Computed values

According to HSE06 ΔSCF on r2SCAN+rVV10 geometries, a surface Ge atom (bonded to 3 Ge, and to Cl of the adsorbate; 0.5 Å below the adsorbate-free surface's top heavy atom) beside reacted Si2Cl6 (split into Cl5Si2 (on Ge) and Cl (on Ge)) on unpassivated germanium (100) in the p(2×2) tilted-dimer structure (at a coverage of 0.78/nm²) (remark: its lab check passed, but had no case like this; a 3p hole stands in for the 3d one; other products may be lower) has a Ge 3d5/2 binding energy (referenced to the vacuum level of the adsorbate-free surface, calibrated to one measured line) of 34.38 eV and a ΔBE(Ge 3d5/2) vs. the substrate peak of 0.56 eV.